Computed values

DFT-PBE run on PtK2P2 [Cmcm] finished: net spin moment = 0.00 μB/atom
r²SCANh run on LaCa2H7 [I4/mmm] finished: cell volume per atom = 12.1 Å3/atom
DFT-r2SCAN run on Ta6MnNi2 [I4/mcm] finished: enthalpy of formation = -0.14 eV atom⁻¹
DFT-r2SCAN run on Mn2VB3 [C2/c] finished: maximum local moment m_max = 2.32 μ_B, saturation magnetization = 0.97 T, abs((N_↑ − N_↓)/(N_↑ + N_↓)) at EF = 39 %, energy by which FM order is favored over the best competing order = 12 meV per magnetic atom
DFT-HSE06 run on Bi2Ba4Te [I4/mmm] finished: theoretical energy gap = 0.34 eV
DFT-r2SCAN run on PbAgSr [P-6m2] finished: theoretical density = 7.77 g/cm^3, E_coh = 2.99 eV atom⁻¹, density of states at the Fermi level = 0.22 per eV per atom
r²SCAN+rVV10 run on Sc3Pt2Rb3S10 [Cm] finished: theoretical density = 4.07 g/cm^3, signed distance to the hull of all other phases (positive above) = 28 meV atom⁻¹
DFT-r2SCAN run on NiFe3Ba2As4 [P-1] finished: maximum local moment m_max = 2.89 μ_B, saturation magnetization = 0.00 T, abs((N_↑ − N_↓)/(N_↑ + N_↓)) at EF = 0.0 %, energy by which FM order is favored over the best competing order = -189 meV per magnetic atom
DFT-r2SCAN run on Al5AuY3 [P-62m] finished: cell volume per atom = 20.9 Å3/atom
DFT-r2SCAN run on WPdO4 [C2/c] finished: enthalpy of formation = -1.67 eV atom⁻¹
r²SCAN+rVV10 run on Sc3CNF2 [P2/m] finished: enthalpy of formation = -2.56 eV atom⁻¹
r²SCAN+U run on RbMnCl3 [P63/mmc] finished: theoretical density = 3.01 g/cm^3, signed distance to the hull of all other phases (positive above) = -2 meV atom⁻¹; vs lab value: RbMnCl3 (hexagonal, P63/mmc): density 3.11 g/cm³ (single crystal)
DFT-r2SCAN run on GaIr4Co2W [P4/mmm] finished: modulus of rigidity = 131 GPa, E-modulus = 338 GPa
DFT-PBE run on ErTlS2 [R-3m] finished: enthalpy of formation = -1.50 eV atom⁻¹
r²SCAN+rVV10 run on TaO2F [P21/c] finished: enthalpy of formation = -3.24 eV atom⁻¹
r²SCAN+U run on RuSc2CoO6 [R3] finished: theoretical density = 5.16 g/cm^3, signed distance to the hull of all other phases (positive above) = 92 meV atom⁻¹
r²SCAN+rVV10 run on VMnLi2O4 [Imma] finished: net spin moment = 0.00 μB/atom
DFT-r2SCAN run on Nb3SnS6 [P6322] finished: net spin moment = 0.00 μB/atom
DFT-r2SCAN run on VAuS2 [R3m] finished: enthalpy of formation = -0.81 eV atom⁻¹
DFT-r2SCAN run on SnCuPt4Ca2 [I4/mmm], spin-paired calculation finished: enthalpy of formation = -0.59 eV atom⁻¹
DFT-r2SCAN run on CdBaH4 [I-42m] finished: enthalpy of formation = -0.29 eV atom⁻¹
DFT-r2SCAN run on WPb3O6 [P1] finished: cell volume per atom = 16.3 Å3/atom
r²SCAN+U run on CrF3 [Fd-3m] finished: cell volume per atom = 16.4 Å3/atom
DFT-r2SCAN run on CsFeCdAs2 [P4/nmm] finished: maximum local moment m_max = 2.99 μ_B, saturation magnetization = 0.00 T, abs((N_↑ − N_↓)/(N_↑ + N_↓)) at EF = 0.0 %, energy by which FM order is favored over the best competing order = -307 meV per magnetic atom
DFT-PBE run on NbTiCSe [Pnma] finished: enthalpy of formation = -0.90 eV atom⁻¹
DFT-r2SCAN run on Gd2B4C [Immm] finished: enthalpy of formation = -0.58 eV atom⁻¹
DFT-HSE06 run on AgCs2As [Cmcm] finished: theoretical lowest direct bandgap = 1.66 eV
derived from G0W0 with the Bethe-Salpeter equation (from r²SCAN) run on AlLiSeBr2 [Cc] finished: theoretical distance of the optical gap E_opt from 5.2 eV = 0.13 eV
r²SCAN+D4 run on H3POCl2 [P1] finished: cell volume per atom = 16.3 Å3/atom
DFT-r2SCAN run on Cu4Fr5O9 [Immm] finished: net spin moment = 0.00 μB/atom
DFT-HSE06 run on FePSe [P21/c] finished: theoretical lowest direct bandgap = 2.17 eV
r²SCAN+rVV10 run on FeAgRb2Cl6 [C2/m] finished: enthalpy of formation = -1.59 eV atom⁻¹